individual manganese atom on otherwise adsorbate-free NiSi(010) (Pnma indexing, smallest lattice constant b) / transition-state theory on RPBE with r2SCAN+rVV10's prefactor (remark: the same calculation in r2SCAN+rVV10 missed its lab check on barriers; probably depends on the cell's size; the thin slab distorts; the surface is metastable, as it has a lower form) / rate per path of hopping in the second easiest direction (25 °C) 1.9e-10 s⁻¹ / rate per path of hopping in the second easiest direction (100 °C) 6.2e-06 s⁻¹ / rate per path of hopping in the second easiest direction (250 °C) 0.86 s⁻¹ / rate per path of hopping in the second easiest direction (400 °C) 620 s⁻¹